Simulation summary

| Compound | Space group | System | Method | Volume [A^3/atom] |
|---|---|---|---|---|
| Al3P2As | Imm2 | pressurized to 1 GPa | PBEsol | 21.0 |
| InSbO4 | I41/amd | - | HSE06 | 13.5 |